bare Cu(111) versus amorphous SiO2 with 4.1 OH per nm², initial uptake of MoCl5 with no inhibitor, precursor at 10 Pa by transition-state theory on r²SCAN+rVV10 (no better than guessing on published processes) (remark: this method missed its lab check on sticking probabilities; first steps on ideal surfaces, not a film's selectivity; one patch of a glass that a learned potential made; the slab has a lower form; this approach missed its lab check on selectivity; uptake on Cu(111) may be too high; uptake on SiO2 may be too low) => log10(R_Cu(111)/R_SiO₂) for uptake at 250 °C 1.0, log10(R_Cu(111)/R_SiO₂) for uptake at 400 °C 1.8, log10(R_Cu(111)/R_SiO₂) for uptake at 550 °C 2.2